Relaxed structures from a DFT study of the etch step (*N)3SiF + FNO(g) → (*N)2SiF2 + *N(NO) (FNO breaking the Si-N back bond) on amorphous Si3N4 with 4.3 F and 4.3 NH per nm²

They can include metastable forms, forms that only their symmetry keeps from distorting, and reference structures, such as a clean host or a free molecule. Many lattices were held, and may come from another functional. Learned potentials proposed many of the starting structures, and made any amorphous part.

A slab (6 F, 18 H, 42 N, 1 O and 31 Si atoms), relaxed in r2SCAN+rVV10 with the first 39 atoms held:
98
Lattice="10.7284 0 0 0.5929 10.8538 0 0 0 25" pbc="T T F"
H 2.188 4.547 6
H 5.754 2.33 6.18
H 10.494 4.261 6.169
H 3.997 7.335 6.398
H 6.981 8.052 6.418
H 3.483 2.948 6.589
H 6.258 10.457 6.727
H 5.228 4.859 6.786
Si 1.007 4.577 6.898
H 1.956 8.568 7.009
H 10.335 1.802 7.179
N 3.734 6.919 7.282
Si 5.192 1.868 7.478
N 3.711 2.662 7.536
N 8.811 6.255 7.483
H 2.967 10.382 7.474
N 5.474 0.144 7.553
H 8.732 0.884 7.606
H 11.187 8.916 7.608
N 0.959 6.191 7.706
Si 7.428 7.49 7.714
N 8.138 0.096 7.828
Si 4.791 5.75 7.882
Si 2.231 7.385 7.867
N 10.335 8.554 8.019
N 1.193 3.546 8.275
Si 10.277 6.88 8.401
N 3.258 10.443 8.433
Si 10.619 2.415 8.501
N 6.178 6.616 8.522
Si 6.697 0.455 8.707
N 6.376 2.136 8.839
Si 2.889 3.427 8.774
Si 9.291 9.658 8.783
Si 8.696 4.95 8.914
N 7.897 8.588 8.904
N 9.094 3.269 8.985
N 3.942 4.813 9.137
N 2.371 7.853 9.543
Si 2.267 0.797 9.619
N 0.543 1.14 9.563
Si 3.483 9.262 9.637
Si 7.495 3.031 9.818
N 9.795 5.96 9.792
N 7.269 4.738 9.884
N 3.082 2.269 10
N 4.98 8.639 10.023
Si 6.64 8.916 10.037
Si 6.421 6.198 10.211
N 7.105 10.53 10.343
N 9.642 10.516 10.315
Si 3.922 5.101 10.825
N 3.425 10.565 10.815
Si 10.522 0.259 10.892
Si 1.953 7.074 11.109
N 7.061 7.576 11.065
N 5.008 6.295 11.237
N 2.293 5.343 11.277
N 7.787 2.447 11.424
Si 10.016 5.757 11.46
Si 8.423 10.333 11.52
Si 3.662 2.458 11.622
N 4.64 3.81 11.639
Si 4.69 7.945 11.633
N 0.959 9.685 11.622
N 11.094 7.061 11.744
N 10.495 4.112 11.828
N 3.027 7.996 12.144
N 4.753 1.274 12.196
Si 9.418 2.749 12.235
N 10.479 1.364 12.254
Si 1.428 4.246 12.338
Si 4.397 10.707 12.265
Si 10.633 8.573 12.443
N 8.951 8.86 12.376
Si 6.461 1.745 12.498
H 4.994 4.092 12.548
N 8.707 6.024 12.537
Si 7.917 7.511 12.506
N 2.21 2.711 12.561
N 5.278 9.266 12.604
N 7.384 0.389 12.898
Si 2.132 9.359 12.852
Si 1.268 1.404 13.192
H 8.63 5.404 13.333
N 2.933 10.846 13.31
H 5.548 9.171 13.578
F 6.298 2.79 13.689
F 8.979 3.053 13.737
F 1.405 4.934 13.782
F 7.024 7.557 13.832
H 7.863 10.72 13.757
N 0.864 8.79 13.88
H 0.968 8.092 14.603
F 0.826 1.765 14.672
F 5.59 10.802 14.961
N 3.695 0.866 15.448
O 3.299 0.462 16.413

A slab (6 F, 18 H, 42 N, 1 O and 31 Si atoms), relaxed in r2SCAN+rVV10 with the first 39 atoms held:
98
Lattice="10.7284 0 0 0.5929 10.8538 0 0 0 25" pbc="T T F"
H 2.188 4.547 6
H 5.754 2.33 6.18
H 10.494 4.261 6.169
H 3.997 7.335 6.398
H 6.981 8.052 6.418
H 3.483 2.948 6.589
H 6.258 10.457 6.727
H 5.228 4.859 6.786
Si 1.007 4.577 6.898
H 1.956 8.568 7.009
H 10.335 1.802 7.179
N 3.734 6.919 7.282
Si 5.192 1.868 7.478
N 3.711 2.662 7.536
N 8.811 6.255 7.483
H 2.967 10.382 7.474
N 5.474 0.144 7.553
H 8.732 0.884 7.606
H 11.187 8.916 7.608
N 0.959 6.191 7.706
Si 7.428 7.49 7.714
N 8.138 0.096 7.828
Si 4.791 5.75 7.882
Si 2.231 7.385 7.867
N 10.335 8.554 8.019
N 1.193 3.546 8.275
Si 10.277 6.88 8.401
N 3.258 10.443 8.433
Si 10.619 2.415 8.501
N 6.178 6.616 8.522
Si 6.697 0.455 8.707
N 6.376 2.136 8.839
Si 2.889 3.427 8.774
Si 9.291 9.658 8.783
Si 8.696 4.95 8.914
N 7.897 8.588 8.904
N 9.094 3.269 8.985
N 3.942 4.813 9.137
N 2.371 7.853 9.543
Si 2.267 0.798 9.617
N 0.543 1.139 9.562
Si 3.482 9.262 9.637
Si 7.494 3.035 9.816
N 9.794 5.962 9.791
N 7.269 4.741 9.882
N 3.084 2.268 10.003
N 4.98 8.644 10.031
Si 6.639 8.916 10.037
Si 6.418 6.199 10.211
N 7.105 10.531 10.346
N 9.645 10.514 10.313
Si 3.93 5.09 10.83
N 3.423 10.565 10.81
Si 10.526 0.256 10.892
Si 1.959 7.07 11.111
N 7.056 7.579 11.07
N 5.005 6.295 11.23
N 2.301 5.34 11.285
N 7.789 2.453 11.421
Si 10.016 5.754 11.459
Si 8.428 10.325 11.515
Si 3.67 2.461 11.625
N 4.663 3.8 11.638
Si 4.687 7.941 11.638
N 0.959 9.681 11.62
N 11.098 7.054 11.744
N 10.497 4.109 11.82
N 3.025 8 12.146
N 4.749 1.267 12.22
Si 9.425 2.746 12.23
N 10.486 1.362 12.256
Si 1.428 4.246 12.336
Si 4.375 10.707 12.264
Si 10.637 8.567 12.438
N 8.956 8.856 12.372
Si 6.467 1.751 12.489
N 8.71 6.024 12.537
Si 7.919 7.51 12.507
N 2.218 2.716 12.571
H 4.915 4.123 12.576
N 5.269 9.272 12.619
N 7.381 0.382 12.884
Si 2.128 9.363 12.859
Si 1.276 1.4 13.204
H 8.608 5.389 13.319
N 2.928 10.845 13.314
H 5.514 9.119 13.591
F 6.322 2.757 13.712
F 8.985 3.049 13.733
F 1.373 4.92 13.789
F 7.037 7.571 13.839
H 8.004 10.765 13.776
N 0.857 8.788 13.88
F 4.373 4.995 14.276
H 0.964 8.091 14.604
F 0.823 1.802 14.67
N 3.764 3.718 15.06
O 3.145 4.067 15.926

A slab (6 F, 18 H, 42 N, 1 O and 31 Si atoms), relaxed in r2SCAN+rVV10 with the first 39 atoms held:
98
Lattice="10.7284 0 0 0.5929 10.8538 0 0 0 25" pbc="T T F"
H 2.188 4.547 6
H 5.754 2.33 6.18
H 10.494 4.26 6.169
H 3.997 7.335 6.398
H 6.981 8.052 6.418
H 3.483 2.948 6.589
H 6.258 10.457 6.727
H 5.228 4.858 6.786
Si 1.007 4.578 6.898
H 1.956 8.568 7.009
H 10.335 1.802 7.178
N 3.734 6.919 7.282
Si 5.192 1.868 7.478
N 3.711 2.662 7.536
N 8.811 6.255 7.483
H 2.967 10.382 7.474
N 5.474 0.144 7.553
H 8.732 0.884 7.606
H 11.187 8.916 7.608
N 0.959 6.191 7.706
Si 7.428 7.49 7.714
N 8.138 0.096 7.828
Si 4.791 5.75 7.882
Si 2.231 7.385 7.867
N 10.335 8.554 8.019
N 1.193 3.546 8.276
Si 10.277 6.88 8.401
N 3.258 10.443 8.433
Si 10.619 2.415 8.501
N 6.178 6.616 8.522
Si 6.696 0.455 8.708
N 6.376 2.136 8.84
Si 2.89 3.427 8.774
Si 9.291 9.658 8.783
Si 8.696 4.95 8.914
N 7.897 8.588 8.904
N 9.094 3.269 8.985
N 3.942 4.813 9.137
N 2.371 7.853 9.543
Si 2.257 0.784 9.648
N 0.534 1.179 9.636
Si 3.494 9.252 9.637
Si 7.465 3.053 9.796
N 9.811 5.955 9.787
N 7.268 4.749 9.856
N 3.064 2.269 9.998
N 4.998 8.629 10.015
Si 6.657 8.906 10.046
Si 6.439 6.204 10.205
N 7.121 10.525 10.34
N 9.664 10.459 10.312
Si 3.947 5.082 10.834
N 3.442 10.548 10.829
Si 10.491 0.287 10.925
Si 2.002 7.067 11.14
N 7.119 7.555 11.052
N 5.031 6.284 11.236
N 2.33 5.312 11.348
N 7.686 2.539 11.414
Si 10.084 5.766 11.447
Si 8.436 10.294 11.521
Si 3.705 2.439 11.58
N 4.706 3.78 11.593
Si 4.708 7.927 11.622
N 0.411 7.09 11.735
N 1.001 9.794 11.727
N 10.538 4.087 11.789
N 4.795 1.244 12.119
N 3.063 8.033 12.149
Si 9.268 2.912 12.207
Si 4.506 10.641 12.21
N 10.079 1.371 12.283
Si 1.458 4.149 12.386
N 9.01 8.856 12.406
Si 6.453 1.751 12.464
H 5.033 4.053 12.517
N 8.768 6.01 12.516
Si 7.975 7.497 12.498
Si 10.707 8.593 12.488
N 5.42 9.216 12.54
N 2.331 2.649 12.642
N 7.318 0.355 12.849
Si 2.203 9.435 12.932
H 8.737 5.435 13.35
N 10.198 0.659 13.546
H 5.605 9.088 13.53
N 3.246 10.738 13.452
F 6.286 2.723 13.71
F 8.841 3.377 13.666
H 7.525 0.041 13.785
F 1.363 4.816 13.834
F 7.088 7.515 13.828
N 0.967 8.732 13.915
Si 2.438 1.519 13.973
O 9.517 1.032 14.442
H 1.122 7.968 14.559
F 3.736 1.88 14.809
F 1.26 1.769 14.98

A slab (6 F, 18 H, 42 N, 1 O and 31 Si atoms), relaxed in r2SCAN+rVV10 with the first 39 atoms held:
98
Lattice="10.7284 0 0 0.5929 10.8538 0 0 0 25" pbc="T T F"
H 2.188 4.547 6
H 5.754 2.33 6.18
H 10.494 4.261 6.169
H 3.997 7.335 6.398
H 6.981 8.052 6.418
H 3.483 2.948 6.589
H 6.258 10.457 6.727
H 5.228 4.859 6.786
Si 1.007 4.577 6.898
H 1.956 8.568 7.009
H 10.335 1.802 7.179
N 3.734 6.919 7.282
Si 5.192 1.868 7.478
N 3.711 2.662 7.536
N 8.811 6.255 7.483
H 2.967 10.382 7.474
N 5.474 0.144 7.553
H 8.732 0.884 7.606
H 11.187 8.916 7.608
N 0.959 6.191 7.706
Si 7.428 7.49 7.714
N 8.138 0.096 7.828
Si 4.791 5.75 7.882
Si 2.231 7.385 7.867
N 10.335 8.554 8.019
N 1.193 3.546 8.275
Si 10.277 6.88 8.401
N 3.258 10.443 8.433
Si 10.619 2.415 8.501
N 6.178 6.616 8.522
Si 6.697 0.455 8.707
N 6.376 2.136 8.839
Si 2.889 3.427 8.774
Si 9.291 9.658 8.783
Si 8.696 4.95 8.914
N 7.897 8.588 8.904
N 9.094 3.269 8.985
N 3.942 4.813 9.137
N 2.371 7.853 9.543
Si 2.258 0.796 9.626
N 0.535 1.131 9.557
Si 3.485 9.265 9.635
Si 7.484 3.038 9.812
N 9.788 5.969 9.792
N 7.27 4.745 9.881
N 3.094 2.256 9.987
N 4.983 8.642 10.027
Si 6.643 8.92 10.04
Si 6.419 6.2 10.211
N 7.108 10.534 10.347
N 9.655 10.482 10.326
Si 3.917 5.082 10.831
N 3.397 10.548 10.829
Si 10.503 0.313 10.919
Si 1.969 7.043 11.087
N 7.062 7.582 11.077
N 5.007 6.285 11.237
N 2.281 5.321 11.264
N 7.747 2.468 11.415
Si 10.018 5.759 11.457
Si 8.422 10.348 11.525
Si 3.597 2.44 11.649
Si 4.692 7.939 11.628
N 4.603 3.788 11.662
N 11.1 7.081 11.7
N 0.934 9.743 11.719
N 10.479 4.137 11.83
N 3.021 7.983 12.134
N 4.735 1.268 12.205
N 10.418 1.433 12.217
Si 9.385 2.786 12.222
Si 1.421 4.18 12.34
Si 4.373 10.711 12.287
Si 10.617 8.567 12.373
N 8.952 8.875 12.418
Si 6.432 1.766 12.478
N 2.141 2.63 12.534
Si 7.913 7.519 12.522
H 4.929 4.074 12.58
N 8.73 6.053 12.556
N 5.273 9.261 12.612
Si 2.184 9.377 12.838
N 7.344 0.394 12.885
H 8.624 5.396 13.32
Si 1.116 1.322 13.423
N 2.974 10.819 13.37
H 5.5 9.108 13.588
F 6.281 2.782 13.696
F 8.921 3.116 13.715
F 1.423 4.974 13.74
H 8.012 10.819 13.794
F 7.027 7.568 13.854
N 0.94 8.511 13.881
H 1.196 7.567 14.176
F 0.115 0.214 14.285
F 0.975 2.316 14.682
N 0.517 9.252 15.516
O 10.13 9.241 15.693

A slab (6 F, 18 H, 42 N, 1 O and 31 Si atoms), relaxed in r2SCAN+rVV10 with the first 39 atoms held:
98
Lattice="10.7284 0 0 0.5929 10.8538 0 0 0 25" pbc="T T F"
H 2.188 4.547 6
H 5.754 2.33 6.18
H 10.494 4.261 6.169
H 3.997 7.335 6.398
H 6.981 8.052 6.418
H 3.483 2.948 6.589
H 6.258 10.457 6.727
H 5.228 4.859 6.786
Si 1.007 4.577 6.898
H 1.956 8.568 7.009
H 10.335 1.802 7.179
N 3.734 6.919 7.282
Si 5.192 1.868 7.478
N 3.711 2.662 7.536
N 8.811 6.255 7.483
H 2.967 10.382 7.474
N 5.474 0.144 7.553
H 8.732 0.884 7.606
H 11.187 8.916 7.608
N 0.959 6.191 7.706
Si 7.428 7.49 7.714
N 8.138 0.096 7.828
Si 4.791 5.75 7.882
Si 2.231 7.385 7.867
N 10.335 8.554 8.019
N 1.193 3.546 8.275
Si 10.277 6.88 8.401
N 3.258 10.443 8.433
Si 10.619 2.415 8.501
N 6.178 6.616 8.522
Si 6.697 0.455 8.707
N 6.376 2.136 8.839
Si 2.889 3.427 8.774
Si 9.291 9.658 8.783
Si 8.696 4.95 8.914
N 7.897 8.588 8.904
N 9.094 3.269 8.985
N 3.942 4.813 9.137
N 2.371 7.853 9.543
N 0.529 1.156 9.623
Si 3.487 9.256 9.638
Si 2.249 0.786 9.65
Si 7.466 3.044 9.779
N 9.783 5.976 9.782
N 7.269 4.736 9.856
N 3.049 2.269 10.021
N 4.987 8.617 9.985
Si 6.656 8.899 10.055
Si 6.445 6.187 10.197
N 7.108 10.529 10.34
N 9.666 10.478 10.352
Si 3.901 5.085 10.826
N 3.416 10.547 10.869
Si 10.478 0.345 10.986
N 7.139 7.529 11.026
Si 1.943 7.076 11.073
N 2.249 5.352 11.191
N 5.037 6.247 11.219
N 7.653 2.511 11.387
Si 10.006 5.856 11.449
Si 8.412 10.345 11.545
Si 4.697 7.884 11.577
Si 3.535 2.421 11.684
N 4.483 3.8 11.738
N 11.079 7.181 11.662
N 10.447 4.21 11.815
N 0.99 9.874 11.87
N 3.047 7.945 12.109
N 4.722 1.267 12.163
Si 9.216 2.946 12.169
Si 4.581 10.595 12.178
N 10.205 1.544 12.253
Si 1.386 4.315 12.301
N 8.946 8.904 12.448
N 5.522 9.161 12.424
Si 6.394 1.789 12.481
Si 7.912 7.541 12.523
Si 10.646 8.633 12.515
N 2.054 2.701 12.597
H 4.851 4.091 12.637
N 8.74 6.086 12.569
N 7.319 0.431 12.879
Si 2.194 9.24 12.96
Si 0.736 1.89 13.387
H 8.722 5.478 13.378
H 5.715 9.068 13.418
N 3.461 10.291 13.523
F 8.662 3.359 13.605
F 6.188 2.789 13.698
F 1.473 5.126 13.676
F 7.008 7.537 13.842
H 7.929 10.841 13.786
N 0.923 8.615 13.938
F 0.943 0.684 14.363
F 0.231 2.981 14.42
H 1.029 7.798 14.527
N 3.89 10.219 14.808
O 5.027 10.646 14.955

A slab (6 F, 18 H, 42 N, 1 O and 31 Si atoms), relaxed in r2SCAN+rVV10 with the first 39 atoms held:
98
Lattice="10.7284 0 0 0.5929 10.8538 0 0 0 25" pbc="T T F"
H 2.188 4.547 6
H 5.754 2.33 6.18
H 10.494 4.261 6.169
H 3.997 7.335 6.398
H 6.981 8.052 6.418
H 3.483 2.948 6.589
H 6.258 10.457 6.727
H 5.228 4.859 6.786
Si 1.007 4.577 6.898
H 1.956 8.568 7.009
H 10.335 1.802 7.179
N 3.734 6.919 7.282
Si 5.192 1.868 7.478
N 3.711 2.662 7.536
N 8.811 6.255 7.483
H 2.967 10.382 7.474
N 5.474 0.144 7.553
H 8.732 0.884 7.606
H 11.187 8.916 7.608
N 0.959 6.191 7.706
Si 7.428 7.49 7.714
N 8.138 0.096 7.828
Si 4.791 5.75 7.882
Si 2.231 7.385 7.867
N 10.335 8.554 8.019
N 1.193 3.546 8.275
Si 10.277 6.88 8.401
N 3.258 10.443 8.433
Si 10.619 2.415 8.501
N 6.178 6.616 8.522
Si 6.697 0.455 8.707
N 6.376 2.136 8.839
Si 2.889 3.427 8.774
Si 9.291 9.658 8.783
Si 8.696 4.95 8.914
N 7.897 8.588 8.904
N 9.094 3.269 8.985
N 3.942 4.813 9.137
N 2.371 7.853 9.543
Si 2.267 0.798 9.619
N 0.543 1.139 9.562
Si 3.483 9.262 9.637
Si 7.495 3.032 9.818
N 9.795 5.96 9.792
N 7.269 4.738 9.883
N 3.083 2.269 10
N 4.98 8.638 10.021
Si 6.64 8.916 10.037
Si 6.421 6.198 10.211
N 7.104 10.53 10.343
N 9.642 10.515 10.315
Si 3.922 5.1 10.825
N 3.425 10.566 10.816
Si 10.523 0.258 10.89
Si 1.953 7.073 11.108
N 7.06 7.576 11.065
N 5.008 6.293 11.237
N 2.293 5.342 11.276
N 7.787 2.447 11.423
Si 10.017 5.756 11.46
Si 8.423 10.334 11.52
Si 3.662 2.458 11.624
N 4.641 3.809 11.638
Si 4.69 7.944 11.632
N 0.961 9.685 11.62
N 11.095 7.061 11.744
N 10.496 4.112 11.827
N 3.027 7.996 12.143
N 4.754 1.275 12.199
Si 9.418 2.749 12.233
N 10.478 1.363 12.253
Si 1.429 4.245 12.338
Si 4.401 10.706 12.266
Si 10.634 8.573 12.442
N 8.952 8.86 12.374
Si 6.463 1.747 12.499
H 4.995 4.093 12.546
N 8.707 6.024 12.535
Si 7.918 7.511 12.505
N 2.21 2.71 12.562
N 5.28 9.264 12.6
N 7.383 0.389 12.898
Si 2.133 9.359 12.851
Si 1.266 1.403 13.189
H 8.636 5.408 13.336
N 2.935 10.846 13.309
H 5.56 9.179 13.572
F 6.301 2.797 13.686
F 8.981 3.05 13.736
F 1.405 4.934 13.781
F 7.027 7.556 13.831
H 7.872 10.723 13.76
N 0.866 8.791 13.878
H 0.968 8.099 14.608
F 0.827 1.759 14.671
F 5.587 10.774 14.939
N 3.508 0.069 15.699
O 3.409 1.108 16.103

A slab (6 F, 18 H, 42 N, 1 O and 31 Si atoms), relaxed in r2SCAN+rVV10 with the first 39 atoms held:
98
Lattice="10.7284 0 0 0.5929 10.8538 0 0 0 25" pbc="T T F"
H 2.188 4.547 6
H 5.754 2.33 6.18
H 10.494 4.261 6.169
H 3.997 7.335 6.398
H 6.981 8.052 6.418
H 3.483 2.948 6.589
H 6.258 10.457 6.727
H 5.228 4.859 6.786
Si 1.007 4.577 6.898
H 1.956 8.568 7.009
H 10.335 1.802 7.179
N 3.734 6.919 7.282
Si 5.192 1.868 7.478
N 3.711 2.662 7.536
N 8.811 6.255 7.483
H 2.967 10.382 7.474
N 5.474 0.144 7.553
H 8.732 0.884 7.606
H 11.187 8.916 7.608
N 0.959 6.191 7.706
Si 7.428 7.49 7.714
N 8.138 0.096 7.828
Si 4.791 5.75 7.882
Si 2.231 7.385 7.867
N 10.335 8.554 8.019
N 1.193 3.546 8.275
Si 10.277 6.88 8.401
N 3.258 10.443 8.433
Si 10.619 2.415 8.501
N 6.178 6.616 8.522
Si 6.697 0.455 8.707
N 6.376 2.136 8.839
Si 2.889 3.427 8.774
Si 9.291 9.658 8.783
Si 8.696 4.95 8.914
N 7.897 8.588 8.904
N 9.094 3.269 8.985
N 3.942 4.813 9.137
N 2.371 7.853 9.543
Si 2.265 0.798 9.617
N 0.542 1.139 9.562
Si 3.482 9.262 9.638
Si 7.494 3.035 9.816
N 9.794 5.962 9.791
N 7.269 4.741 9.882
N 3.081 2.268 10.003
N 4.98 8.644 10.031
Si 6.64 8.916 10.037
Si 6.418 6.199 10.212
N 7.106 10.531 10.346
N 9.646 10.513 10.313
Si 3.931 5.089 10.83
N 3.421 10.565 10.811
Si 10.526 0.255 10.893
Si 1.959 7.07 11.111
N 7.056 7.579 11.071
N 5.006 6.295 11.231
N 2.301 5.339 11.283
N 7.788 2.453 11.421
Si 10.017 5.754 11.458
Si 8.428 10.324 11.516
Si 3.669 2.461 11.625
N 4.664 3.799 11.635
Si 4.687 7.941 11.638
N 0.958 9.682 11.624
N 11.099 7.054 11.743
N 10.496 4.108 11.815
N 3.026 8 12.145
N 4.748 1.267 12.22
Si 9.424 2.746 12.229
N 10.486 1.362 12.255
Si 1.426 4.247 12.334
Si 4.375 10.707 12.264
Si 10.638 8.565 12.441
N 8.956 8.856 12.374
Si 6.466 1.752 12.488
N 8.711 6.024 12.537
Si 7.92 7.509 12.507
N 2.219 2.718 12.573
H 4.916 4.121 12.573
N 5.269 9.272 12.619
N 7.38 0.383 12.884
Si 2.129 9.362 12.861
Si 1.276 1.401 13.204
H 8.613 5.391 13.321
N 2.928 10.845 13.314
H 5.513 9.119 13.591
F 6.32 2.759 13.711
F 8.985 3.049 13.732
F 1.362 4.926 13.784
F 7.037 7.569 13.84
H 8.002 10.767 13.777
N 0.862 8.78 13.882
F 4.338 4.994 14.254
H 0.975 8.074 14.597
F 0.821 1.803 14.67
N 3.721 3.749 15.078
O 3.082 4.133 15.914

A slab (6 F, 18 H, 42 N, 1 O and 31 Si atoms), relaxed in r2SCAN+rVV10 with the first 39 atoms held:
98
Lattice="10.7284 0 0 0.5929 10.8538 0 0 0 25" pbc="T T F"
H 2.188 4.547 6
H 5.754 2.33 6.18
H 10.494 4.261 6.169
H 3.997 7.335 6.398
H 6.981 8.052 6.418
H 3.483 2.948 6.589
H 6.258 10.457 6.727
H 5.228 4.859 6.786
Si 1.007 4.577 6.898
H 1.956 8.568 7.009
H 10.335 1.802 7.179
N 3.734 6.919 7.282
Si 5.192 1.868 7.478
N 3.711 2.662 7.536
N 8.811 6.255 7.483
H 2.967 10.382 7.474
N 5.474 0.144 7.553
H 8.732 0.884 7.606
H 11.187 8.916 7.608
N 0.959 6.191 7.706
Si 7.428 7.49 7.714
N 8.138 0.096 7.828
Si 4.791 5.75 7.882
Si 2.231 7.385 7.867
N 10.335 8.554 8.019
N 1.193 3.546 8.275
Si 10.277 6.88 8.401
N 3.258 10.443 8.433
Si 10.619 2.415 8.501
N 6.178 6.616 8.522
Si 6.697 0.455 8.707
N 6.376 2.136 8.839
Si 2.889 3.427 8.774
Si 9.291 9.658 8.783
Si 8.696 4.95 8.914
N 7.897 8.588 8.904
N 9.094 3.269 8.985
N 3.942 4.813 9.137
N 2.371 7.853 9.543
Si 2.269 0.799 9.619
N 0.545 1.14 9.561
Si 3.483 9.262 9.636
Si 7.494 3.033 9.818
N 9.794 5.962 9.793
N 7.268 4.741 9.882
N 3.087 2.268 10.003
N 4.979 8.638 10.025
Si 6.638 8.918 10.035
Si 6.418 6.199 10.211
N 7.103 10.533 10.342
N 9.643 10.517 10.309
Si 3.926 5.094 10.827
N 3.424 10.563 10.812
Si 10.522 0.258 10.888
Si 1.96 7.067 11.108
N 7.046 7.581 11.073
N 5.005 6.291 11.239
N 2.297 5.337 11.278
N 7.788 2.455 11.423
Si 10.017 5.752 11.461
Si 8.425 10.326 11.515
Si 3.663 2.456 11.631
N 4.649 3.803 11.639
Si 4.695 7.944 11.636
N 0.957 9.682 11.618
N 11.103 7.051 11.747
N 10.495 4.11 11.83
N 3.027 7.996 12.145
N 4.748 1.268 12.223
Si 9.421 2.743 12.232
N 10.482 1.359 12.252
Si 1.429 4.244 12.341
N 8.958 8.849 12.346
Si 4.377 10.708 12.269
Si 10.632 8.565 12.423
Si 6.472 1.733 12.495
H 5.001 4.088 12.547
N 8.707 6.024 12.534
Si 7.919 7.512 12.507
N 2.211 2.711 12.565
N 5.266 9.274 12.616
Si 2.131 9.363 12.847
N 7.37 0.363 12.886
Si 1.274 1.401 13.198
H 8.629 5.405 13.332
N 2.922 10.843 13.313
H 5.607 9.149 13.561
F 6.317 2.771 13.694
F 8.985 3.032 13.739
F 1.402 4.936 13.783
F 7.021 7.559 13.827
H 8.065 10.764 13.796
N 0.855 8.781 13.878
H 0.971 8.048 14.568
F 0.8 1.778 14.665
F 8.679 9.95 15.326
N 10.17 10.674 15.348
O 10.606 10.579 16.373
